H_i near the Al₂SiO₅/GaN(0001) interface (2.8 Å into amorphous Al₂SiO₅ from interface 2 (N face, (0001̄), of GaN against Al₂SiO₅), bonded to 1 O at charge +1 and to 1 Al at charge -1, EF at the GaN VBM, vs. H₂ molecules) was studied in HSE06 (remark: one site in one model; its depth differs with its charge; not checked against measurements), where its ΔHf (q = +1) equals -2.44 eV.
Within HSE06, Ga substituting for Al near the interface of Al₂O₃ on GaN(0001) (3.1 Å into the amorphous Al2O3 from interface 2, the N face, (000-1), of GaN against Al2O3, at a site bonded to 4 O, Fermi level at the VBM of GaN, against α-Ga and fcc Al) (remark: one site in one model; a hybrid's energy for a metal is a doubtful reference; not checked against measurements) is found to have a ΔHf (q = 0) of 3.17 eV.
missing O atom near the interface of a GeO₂ film on Ge(110) (depth 2.0 Å in a-GeO₂ from interface 1, site with 2 Ge bonds, Fermi level at the Ge valence-band maximum, referenced to O₂ molecules) was studied in HISS (remark: one site in one model; not checked against measurements), where its ΔHf (q = 0) equals 3.10 eV.
Within r²SCAN, H_i near the HfO₂/GaN(0001) interface (1.1 Å into the amorphous HfO2 from interface 1, the Ga face, (0001), of GaN against HfO2, bonded to 1 O at charge +1, bonded to 1 Ga + 1 Hf at charge -1, Fermi level at the VBM of GaN, against H2 molecules) (remark: one site in one model; not checked against measurements) is found to have a ΔHf (q = +1) of -2.37 eV.